First-principles data

When MoNi₄O₅ [No. 87] is calculated with r2SCAN+U, the mean atomic volume is 9.8 Å3/atom.

We ran r²SCAN on V₅TiSi₂ [No. 115] and found that its mean atomic volume is 13.2 Å3/atom.

When MgAgGa [Pnma] is calculated with r²SCAN, the mean atomic volume is 17.9 Å3/atom.

We ran r²SCAN on Ru₂LiO₄ [No. 227] and found that its volumetric mass density is 6.12 g/cc, its energy above the convex hull of competing phases is 39 meV/atom and its crystal binding energy relative to isolated atoms is 4.98 eV atom⁻¹.

When CdTe₄ [No. 152] is calculated with r2SCAN+rVV10, the ΔH_f is -0.15 eV atom⁻¹.

We ran r²SCAN on Al₂CuNaTe₄ [No. 82] and found that its incompressibility is 41 GPa.

We ran r²SCAN on Zn₂CdSb₃ [No. 61] and found that its G is 29 GPa and its Young's modulus is 73 GPa.

When Ti₃MgO [No. 123] is calculated with r²SCAN, the mean atomic volume is 14.7 Å3/atom.

We ran r2SCAN+D3 on Be₃LiNOF₈ [No. 146] and found that its volumetric mass density is 1.70 g/cc and its energy above the convex hull of competing phases is 39 meV/atom.

We ran Boltzmann equation in r2SCAN+U on delafossite AlCuO₂ [No. 166] (temperature: 300) and found that its mean relative phonon linewidth at 300 K (r2SCAN+U) is 1.9 % and its κ_C/(κ_P + κ_C) at T = 300 K (r2SCAN+U phonon BTE) is 0.28 %.

We ran r²SCAN on Zr4TiSnO12 [P21] and found that its incompressibility is 174 GPa.

When BaSnIr2O6 [C2/m] is calculated with HSE, the net spin moment is 0.00 Bohr magnetons per atom.